* Cd3Zn2Se3STe (Cm): HSE06 density 5.348 g/cm³, mean distance to the nearest neighbour 2.518 Å, lattice constant a 22.16 Å, lattice constant b 4.226 Å, lattice constant c 5.950 Å, β of the conventional cell 105.5 °
* K2TaRuO6 (Fm-3m): r2SCAN (remark: not the ground state) density 6.171 g/cm³, mean distance from the Ta site to its 6 nearest neighbours 1.989 Å
* SnHg4Se5 (I-4): HSE06 density 7.030 g/cm³, mean distance to the nearest neighbour 2.698 Å, lattice constant a 9.917 Å, lattice constant c 6.321 Å, mean distance from the Hg site to its 4 nearest neighbours 2.687 Å
* Ga2Al2N3Sb (Cmm2): r2SCAN density 5.091 g/cm³, mean distance to the nearest neighbour 2.049 Å, lattice constant a 6.741 Å, lattice constant b 7.065 Å, lattice constant c 4.892 Å, mean distance from the Sb site to its 4 nearest neighbours 2.437 Å
* CuAg4Sn (C2/m): r2SCAN density 9.788 g/cm³, mean distance to the nearest neighbour 2.720 Å, lattice constant a 9.444 Å, lattice constant b 4.438 Å, lattice constant c 5.655 Å, β of the conventional cell 118.5 °
* CsK3Au2P2 (Pm): r2SCAN density 4.869 g/cm³, mean distance to the nearest neighbour 2.898 Å, lattice constant a 6.175 Å, lattice constant b 6.347 Å, lattice constant c 6.437 Å, β of the conventional cell 107.4 °
* Pt4S7Te (R3m): PBEsol density 7.296 g/cm³, mean distance to the nearest neighbour 2.395 Å, lattice constant a 7.252 Å, lattice constant c 16.97 Å, mean distance from the Pt site to its first shell of neighbours 2.385 Å
* GaAlBi2 (R3m): r2SCAN density 6.649 g/cm³, mean distance to the nearest neighbour 2.751 Å, lattice constant a 4.497 Å, lattice constant c 22.02 Å, mean distance from the Bi site to its 4 nearest neighbours 2.753 Å
* LaGa3Al (I4mm): r2SCAN density 6.015 g/cm³, mean distance to the nearest neighbour 2.706 Å, lattice constant a 4.519 Å, lattice constant c 10.14 Å, mean distance from the La site to its 16 nearest neighbours 3.413 Å
* NaAgS (P-6m2): r2SCAN density 4.275 g/cm³, mean distance to the nearest neighbour 2.701 Å, lattice constant a 4.266 Å, lattice constant c 4.016 Å, mean distance from the Na site to its 12 nearest neighbours 3.178 Å
* Mo3Se4Te2 (P-3m1): r2SCAN+rVV10 density 7.123 g/cm³, mean distance to the nearest neighbour 2.585 Å, lattice constant a 3.368 Å, lattice constant c 20.38 Å, mean distance from the Mo site to its 6 nearest neighbours 2.610 Å
* ScAuO2 (P63/mmc): r2SCAN density 8.241 g/cm³, mean distance to the nearest neighbour 2.063 Å, lattice constant a 3.237 Å, lattice constant c 12.17 Å, mean distance from the Au site to its 2 nearest neighbours 2.044 Å
* CsNaLiP (R3m): HSE06 density 2.627 g/cm³, mean distance to the nearest neighbour 2.910 Å, lattice constant a 4.634 Å, lattice constant c 19.76 Å, mean distance from the P site to its 6 nearest neighbours 2.752 Å
* Li3TaSe4 (P-43m): HSE06 density 3.460 g/cm³, mean distance to the nearest neighbour 2.481 Å, lattice constant a 6.287 Å, mean distance from the Se site to its 4 nearest neighbours 2.571 Å
* Cs2RbKH4 (P4/mmm): r2SCAN density 2.800 g/cm³, mean distance to the nearest neighbour 3.076 Å, lattice constant a 6.152 Å, lattice constant c 6.179 Å, mean distance from Rb to its 6 nearest neighbours 3.081 Å, mean distance from Cs to its 6 nearest neighbours 3.081 Å
* CdMg2Zn2STe4 (Cm): HSE06 density 4.633 g/cm³, mean distance to the nearest neighbour 2.588 Å, lattice constant a 22.71 Å, lattice constant b 4.388 Å, lattice constant c 6.228 Å, β of the conventional cell 105.5 °
* V4AlZn5 (P1): PBEsol density 6.843 g/cm³, mean distance to the nearest neighbour 2.527 Å, lattice constant a 4.697 Å, lattice constant b 5.309 Å, lattice constant c 6.072 Å, mean distance from Al to its 12 nearest neighbours 2.685 Å
* HfNbSe2Te2 (P-3m1): r2SCAN+D3(BJ) density 7.329 g/cm³, mean distance to the nearest neighbour 2.741 Å, lattice constant a 3.714 Å, lattice constant c 12.98 Å, mean distance from the Nb site to its 6 nearest neighbours 2.644 Å
* HgIn4As4Te (R3m): r2SCAN density 6.063 g/cm³, mean distance to the nearest neighbour 2.655 Å, lattice constant a 4.365 Å, lattice constant c 54.14 Å, mean distance from the Te site to its 4 nearest neighbours 2.834 Å
* NbNi (P4/mmm): r2SCAN density 8.970 g/cm³, mean distance to the nearest neighbour 2.703 Å, lattice constant a 2.716 Å, lattice constant c 3.805 Å, mean distance from the Ni site to its 12 nearest neighbours 2.707 Å
* AuInSb (R-3m): PBEsol density 9.795 g/cm³, mean distance to the nearest neighbour 2.821 Å, lattice constant a 4.722 Å, lattice constant c 22.84 Å, mean distance from the Sb site to its 4 nearest neighbours 2.901 Å
* LaNaSeTe (R-3m): r2SCAN density 4.741 g/cm³, mean distance to the nearest neighbour 3.014 Å, lattice constant a 4.969 Å, lattice constant c 36.21 Å, mean distance from the Na site to its 4 nearest neighbours 3.092 Å
* NbCo2Zn (Fm-3m): r2SCAN density 8.999 g/cm³, mean distance to the nearest neighbour 2.548 Å, lattice constant a 5.885 Å, mean distance from the Nb site to its 8 nearest neighbours 2.548 Å
* TiPt3 (I4/mmm): r2SCAN density 17.39 g/cm³, mean distance to the nearest neighbour 2.757 Å, lattice constant a 3.899 Å, lattice constant c 7.953 Å, mean distance from the Ti site to its 12 nearest neighbours 2.775 Å
* NbPt2Ni (I-4m2): r2SCAN density 15.44 g/cm³, mean distance to the nearest neighbour 2.713 Å, lattice constant a 3.836 Å, lattice constant c 7.919 Å, mean distance from the Nb site to its 12 nearest neighbours 2.742 Å
* Hf2Zr2O (P4/mmm): r2SCAN density 9.969 g/cm³, mean distance to the nearest neighbour 2.441 Å, lattice constant a 4.489 Å, lattice constant c 4.592 Å, mean distance from the O site to its 6 nearest neighbours 2.262 Å
* YAl2S3 (P-3m1): PBEsol density 3.788 g/cm³, mean distance to the nearest neighbour 2.539 Å, lattice constant a 3.521 Å, lattice constant c 9.761 Å, mean distance from the Al site to its 6 nearest neighbours 2.502 Å
* barium yttrium oxide (BaY2O4) (Fd-3m), ε_biax = +2.25% in the (110) plane: r2SCAN density 4.987 g/cm³, mean distance to the nearest neighbour 2.343 Å, shortest distance from O to its first shell of neighbours 2.302 Å, longest distance from O to its first shell of neighbours 2.552 Å, strain normal to the (110) plane -2.131 %
* yttrium tantalate (YTaO4) (I41/amd): r2SCAN density 6.305 g/cm³, mean distance to the nearest neighbour 1.921 Å, lattice constant a 7.254 Å, lattice constant c 6.683 Å, mean distance from the Ta site to its 4 nearest neighbours 1.850 Å; vs measured: YTaO4 (phase not stated): density = 7.5 g/cm³ (Nb-activated phosphor)
* magnesium selenide (MgSe) (R3m): r2SCAN density 3.261 g/cm³, mean distance to the nearest neighbour 2.574 Å, lattice constant a 4.218 Å, lattice constant c 51.19 Å, mean distance from the Mg site to its 4 nearest neighbours 2.575 Å; vs measured: MgSe (cubic): density = 4.2 g/cm³
* NbRuIrMo (Pmmm): r2SCAN density 13.13 g/cm³, mean distance to the nearest neighbour 2.761 Å, lattice constant a 3.833 Å, lattice constant b 3.975 Å, lattice constant c 4.002 Å, mean distance from the Mo site to its 12 nearest neighbours 2.784 Å
* YAgAl (P-62m): r2SCAN density 5.827 g/cm³, mean distance to the nearest neighbour 2.837 Å, lattice constant a 7.239 Å, lattice constant c 4.215 Å, mean distance from the Ag site to its first shell of neighbours 2.901 Å